Computed values

Task: estimate the DFT (PBEsol) result for the band of the Si-H stretch of SiH bonded to three Si (one mode per cell) at the reacting site after the step NH3(g) → NH2* + H* (at the two atoms of one dimer (bare Si and bare Si)) on clean, 2×1-reconstructed (001) face of silicon (2.4 nm² surface cell) (remark: not checked against measurements; the product may have lower forms; rough, from few k-points).
Answer: sum of the two in-plane components of the infrared intensity per cell 27 km/mol